Computed values

AgGaTe$_2$ (silver gallium telluride) (R3m, rhombohedral), neutral Ga monovacancy (VGa), 28-atom cell, from the pure elements by optB88-vdW (remark: doubtful: it includes the strain energy of another functional's geometry) => formation energy 0.67 eV
YZr3Al8 (R3m), neutral Al vacancy (site 4 of 4), 36-atom cell, from the pure elements by DFT (PBEsol) => formation energy 2.12 eV
Y$_3$Sc$_2$GaN$_6$ (yttrium scandium gallium nitride) (Cm, monoclinic), neutral N monovacancy (VN) (next to 1 Sc and 5 Y), 36-atom cell, from the pure elements by DFT (r2SCAN) => formation energy 4.22 eV
Ba$_3$InSe$_4$Cl (I4/mcm, tetragonal), neutral Ba monovacancy (VBa) (9-fold site), 36-atom cell, from the pure elements by PET-OMat-S (machine-learned potential) => formation energy 5.50 eV